| compound | space group | functional | result | measured |
|---|---|---|---|---|
| MgScSbO5 | C2/c | r2SCAN+rVV10 | calculated density 4.94 g cm⁻³; energy relative to competing phases 114 meV/atom; cohesive energy of the solid 5.52 eV/atom | - |
| In3N | P3m1 | r2SCAN meta-GGA | calculated density 7.02 g cm⁻³; cohesive energy of the solid 3.02 eV/atom; density of states at the Fermi energy 0.24 per eV per atom | - |
| Mg3ScN3 | Ima2 | r2SCAN meta-GGA | calculated density 2.99 g cm⁻³; energy relative to competing phases 105 meV/atom; cohesive energy of the solid 4.54 eV/atom | - |
| Pb7C2 | C2/m | r2SCAN meta-GGA | calculated density 10.07 g cm⁻³; energy relative to competing phases 30 meV/atom; cohesive energy of the solid 3.85 eV/atom; density of states at the Fermi energy 0.36 per eV per atom | - |
| Li6Ni2CuN3 | P-31m | r2SCAN meta-GGA | calculated density 3.45 g cm⁻³; energy relative to competing phases 18 meV/atom; cohesive energy of the solid 3.46 eV/atom; density of states at the Fermi energy 0.27 per eV per atom | - |
| YBiIrSe5 | Pmn21 | r2SCAN+rVV10 | calculated density 7.39 g cm⁻³; energy relative to competing phases 106 meV/atom; cohesive energy of the solid 4.37 eV/atom; density of states at the Fermi energy 0.18 per eV per atom | - |
| TmSc3O6 | P21/m | r2SCAN meta-GGA | calculated density 5.73 g cm⁻³; energy relative to competing phases 75 meV/atom | - |
| GaTaO2 | P21/m | r2SCAN meta-GGA | calculated density 7.82 g cm⁻³; energy relative to competing phases 56 meV/atom; cohesive energy of the solid 6.27 eV/atom; density of states at the Fermi energy 0.10 per eV per atom | - |
| TaSi | C2/c | r2SCAN meta-GGA | calculated density 11.26 g cm⁻³; energy relative to competing phases 115 meV/atom; cohesive energy of the solid 6.78 eV/atom; density of states at the Fermi energy 0.39 per eV per atom | - |
| SrMnWO6 | P21/c | r2SCAN+U | calculated density 6.47 g cm⁻³; energy relative to competing phases 58 meV/atom | - |
| monoclinic zirconium(IV) molybdate | C2/c | r2SCAN meta-GGA | calculated density 4.75 g cm⁻³; energy relative to competing phases -9 meV/atom; cohesive energy of the solid 6.14 eV/atom | density 4.771 g/cm³ (monoclinic, powder, X-ray density, X-ray diffraction) |
| ZnWSiN4 | R-3 | r2SCAN meta-GGA | calculated density 6.07 g cm⁻³; energy relative to competing phases 150 meV/atom; cohesive energy of the solid 5.36 eV/atom | - |